First-principles data

| Crystal | Symmetry | System | expt. | Functional | Remark | Surface energy [J/m^2] |
|---|---|---|---|---|---|---|
| C1 Nb1 | F4̄3m, cubic | (110) facet, 6.8 Å thick | C1 Nb1 (Fm-3m): mean surface energy 2.35 J/m² | DFT (r2SCAN) | doubtful: it includes the strain energy of another functional's geometry | 2.08 |
| Rh2O3(II)-type Al₂O₃ | - | (100) facet, 3.5 Å thick | Al2O3 (phase not stated): mean surface energy 0.905 J/m² (face) | DFT (PBE) | - | 1.43 |
| ScInAlN3 | P3m1 | (11-20) surface, 6.2 Å film | - | PET-OMAD-S (machine-learned potential) | - | 2.06 |
| ScAlN2 | R-3m | (11-20) surface, 9.1 Å film | - | rSCAN | doubtful: it includes the strain energy of another functional's geometry | 2.82 |
| C54 TiSi2 | Fddd | (010) surface, 10.2 Å film | - | DFT (LDA) | - | 2.29 |
| orthorhombic Cu₂GeSe₃ | Imm2, orthorhombic | (100) facet, 6.1 Å thick | - | DFT (r2SCAN) | doubtful: it includes the strain energy of another functional's geometry | 0.37 |
| Al1 As3 Ga1 In1 | P3m1, trigonal | (112̄0) facet, 8.2 Å thick | - | PET-OMat-S (machine-learned potential) | - | 0.51 |
| CdZnSe2 | P3m1 | (11-20) surface, 4.1 Å film | - | DFT (r2SCAN) | - | 0.28 |
| B1 O1 W4 | I4̄m2, tetragonal | (100) facet, 8.7 Å thick | - | DFT (LDA) | doubtful: it includes the strain energy of another functional's geometry | 2.53 |
| Co1 Hf1 Si1 | F4̄3m, cubic | (110) facet, 6.1 Å thick | - | PET-OMat-S (machine-learned potential) | - | 1.68 |
| C2 Si1 W1 | R3m, rhombohedral | (112̄0) facet, 6.2 Å thick | - | DFT (PBEsol) | doubtful: it includes the strain energy of another functional's geometry | 2.21 |
| 3R-CuInO₂ | - | (112̄0) facet, 6.7 Å thick | - | DFT (PBE) | - | 0.79 |
| Hg1 K4 P2 | R3̄m, rhombohedral | (112̄0) facet, 8.4 Å thick | - | DFT (r2SCAN) | doubtful: it includes the strain energy of another functional's geometry | 0.35 |
| cuprite-type Ag₂O | - | (111) facet, 5.6 Å thick | - | DFT (PBE) | - | 0.49 |
| ZrTiN2 | P-6m2 | (11-20) surface, 6.1 Å film | - | DFT (LDA) | doubtful: it includes the strain energy of another functional's geometry | 2.83 |
| Cu | Fm3̄m, cubic | (111) facet, 22.6 Å thick | Cu (Fm-3m): mean surface energy 1.65 J/m² | BLYP | doubtful: it includes the strain energy of another functional's geometry | 0.70 |